Calculated properties

Task: estimate the harmonic transition-state theory on optB88-vdW//rev-vdW-DF2 result for the reaction Mo((CH3)3CN)2(N(CH3)2)2* → Mo((CH3)3CN)2(N(CH3)2)* + N(CH3)2* on Si-terminated Mo3Si(110) (remark: the same calculation in rev-vdW-DF2 missed its lab check on barriers; the barrier may be far too high, as the path may not begin at the reactant's lowest pose).
Answer: log10 of the forward rate constant in s⁻¹ (200 °C) 6.5, log10 of the forward rate constant in s⁻¹ (300 °C) 7.7, log10 of the forward rate constant in s⁻¹ (400 °C) 8.6, log10 of the backward rate constant in s⁻¹ (300 °C, per site at unit coverages) 0.1 and log10 of the reaction probability per collision from the gas (300 °C) 0.0